First-principles data

compound & symmetry & method & Debye temperature from elastic constants [K] \\
\hline
Y$_4$PAsBiSb & #10 & DFT-PBEsol & 291.4 \\
Ba4ZnCuO6 & C2/m & DFT-PBEsol & 312.8 \\
Ru$_2$AlGa & #123 & HSE12 & 498.2 \\
LiRhTe$_2$ & #164 & DFT-PBEsol & 257.4 \\
NbGe$_2$ & #70 & DFT-HSE06 & 468.7 \\
Ag$_2$B$_2$Te$_3$Se & #5 & SevenNet-l3i5 (machine-learned potential) & 182.1 \\
Sc$_2$Nb$_2$O$_7$ & #12 & PET-OMat-S (machine-learned potential) & 469.1 \\
Zn$_6$SSe$_5$ & #156 & DFT-PBEsol & 281.2 \\